Calculated properties

According to LDA+SOC, a 2D sheet of Se₂Si (No. 115) (3 layers) has a reciprocal of the direction-averaged inverse hole effective mass of 0.506 m0.
At the r2SCAN+rVV10 level, Hf2PtS3Se3 (Cm) shows a reciprocal of the direction-averaged inverse hole effective mass of 0.416 m0.
According to MS1, BaPb₄S₄Te (No. 44) has a reciprocal of the direction-averaged inverse hole effective mass of 0.137 m0.
At the GGA-PBEsol level, As₂NaO₇Sc (No. 5) (remark: doubtful) shows a reciprocal of the direction-averaged inverse hole effective mass of 3.232 m0.